First-principles data

Hf2S (P63/mmc); optB88-vdW; average DOS within approximately ±0.4 eV of the Fermi level: 0.425 states/eV per atom
Pb-Sn compound PbSn (F-43m, cubic); RPBE; average DOS within approximately ±0.4 eV of the Fermi level: 0.228 states/eV per atom
GeSi4C (P3m1, trigonal); DFT-PBEsol; average DOS within approximately ±0.4 eV of the Fermi level: 0.087 states/eV per atom
Ba-Fe-Al compound BaFe2Al9 (P6/mmm, hexagonal); DFT-PBEsol (remark: doubtful); average DOS within approximately ±0.4 eV of the Fermi level: 0.520 states/eV per atom
Co-Ni-Cu compound CoNiCu (P3m1, trigonal); rSCAN; average DOS within approximately ±0.4 eV of the Fermi level: 0.896 states/eV per atom; near-E_F spin polarization: -67.16 %; maximum site-projected spin moment: 1.983 Bohr magnetons
Al2PN (P-4m2, tetragonal); DFT-PBE (remark: doubtful); average DOS within approximately ±0.4 eV of the Fermi level: 0.088 states/eV per atom
Hf2ZrCN2 (P-3m1, trigonal), neutral antisite carbon on the nitrogen sublattice, 24-atom simulation cell; DFT-PBE; average DOS within approximately ±0.4 eV of the Fermi level: 0.264 states/eV per atom
Si4Ge3C (P-43m, cubic), neutral germanium vacancy defect, 32-atom simulation cell; AM05; average DOS within approximately ±0.4 eV of the Fermi level: 0.252 states/eV per atom
ordered PbGe2.5Si2.5 (P3m1, trigonal), neutral germanium vacancy defect (site 5 of 5), 36-atom simulation cell; DFT (r2SCAN); average DOS within approximately ±0.4 eV of the Fermi level: 0.170 states/eV per atom
ordered Hf0.25Ti0.75Si (Pm, monoclinic), scandium dopant on a hafnium site, substitution level 1/4; AM05; average DOS within approximately ±0.4 eV of the Fermi level: 0.395 states/eV per atom
tantalum tungsten nitride (Ta3WN4) (P-6m2, hexagonal); DFT-PBEsol; average DOS within approximately ±0.4 eV of the Fermi level: 0.275 states/eV per atom
Co2NiSi6 (P-3m1), In substituting for Si (next to 1 Co and 3 Ni), 16.7% In; PW91; average DOS within approximately ±0.4 eV of the Fermi level: 0.324 states/eV per atom
delta-Al3Ni2, zinc dopant on an aluminum site (11-fold site), substitution level 1/18; DFT (LDA); average DOS within approximately ±0.4 eV of the Fermi level: 0.313 states/eV per atom
LiTi2O4 (I41/amd), Na substituting for Li, 1 in 4; MS2; average DOS within approximately ±0.4 eV of the Fermi level: 0.334 states/eV per atom
C14 Laves phase BaMg2; DFT-PBEsol; average DOS within approximately ±0.4 eV of the Fermi level: 0.844 states/eV per atom
molybdenum phosphide (MoP) (P3m1, trigonal); DFT (LDA); average DOS within approximately ±0.4 eV of the Fermi level: 0.378 states/eV per atom